Q: What does LAK on r2SCAN geometries give for a metal with a share of the trapped electrons at interstitial H (charge -1; with two electrons trapped on metals) in InGaZnO4 quenched into the amorphous state at 270 K ps⁻¹ (remark: such values missed their lab check; a learned potential made the glass; some sites include a lasting rearrangement of the glass; most sites are probably less stable than at charge +1)?
A: The size of the quadrupole coupling C_Q of ⁷¹Ga (mean over 8 sites where that is Ga) is 19.8 MHz, the size of the quadrupole coupling C_Q of ⁷¹Ga (lowest of 8 sites where that is Ga) is 9.2 MHz, the size of the quadrupole coupling C_Q of ⁷¹Ga (highest of 8 sites where that is Ga) is 37.7 MHz and the scatter (1σ) of the size of the quadrupole coupling C_Q of ⁷¹Ga (over 8 sites where that is Ga) is 10.5 MHz.